First-principles data

formula & case & functional & energy relative to the unstrained cell [meV/atom] & mean in-plane stress, positive in tension [GPa] \\
\hline
β-carborundum & -1.5% equibiaxial strain in (110) & PBE+D4 & 8.327 & -8.892 \\